First-principles data

Q: What does HSE06 (partly with r²SCAN force constants) + T-matrix and Boltzmann transport give for a calcium dopant on a carbon site (Ca_C) in 3C-SiC (charge state +3, 1 unpaired electron, off-center Ca, free-carrier scattering neglected, defect concentration 1×10²⁰ cm⁻³, T = 300 K, RTA) (remark: the same calculation in r2SCAN missed its lab check on dopants that give free carriers; the defect's scattering is probably a little low; leaves out scattering by the defect's spin or reorientation; may not be converged in the phonon mesh; from a small supercell, whose images affect the defect strongly)?
A: The phonon frequency at 50% thermal conductivity accumulation is 1.9 THz and the phonon MFP at 50% thermal conductivity accumulation is 1200 nm.